P substituting for N in TaN (I41md) (1 in 18) was studied in HSE06 (remark: doubtful: it includes the strain energy of another functional's geometry), where its substitutional energy equals 2.9 eV.
The (11-20) surface of In2CoNiSb2 (R3m) (slab thickness = 8.7 Å) was studied in HSE06, where its electronic density of states near the Fermi level (within about 0.2 eV) equals 0.400 states/eV per atom.
Within PBEsol, FeCu4Se3S (Cm) is found to have a ΔH_f of -0.2 eV per atom.
The (1 1 0) surface of half-Heusler TmNiSb (slab thickness = 4.4 Å) was studied in r2SCAN (remark: doubtful: the cell isn't fully relaxed), where its work function equals 3.3 eV.
Within PET-OMAD-S (machine-learned potential), a two-dimensional (2D) nanosheet of TaGeTe4 (Cmc2_1) (1L nanosheet) (remark: doubtful: it includes the strain energy of another functional's geometry) is found to have a ΔH_f of -0.2 eV per atom.
Ruddlesden–Popper Cs2PbCl2I2 was studied in optB88-vdW, where its atomic volume equals 42 A^3/atom.
Al on the Ge site (Al_Ge) in a sheet of GeSe (Al doping level: 6.25%) was studied in PBEsol (remark: doubtful), where its conduction band minimum below the vacuum level equals 3.8 eV.
Within HSE06, As substituting for Si (5-fold site) in CaZn4Si3 (P4/mmm) (16.7% As) is found to have an electronic density of states near the Fermi level (within about 0.4 eV) of 0.159 states/eV per atom.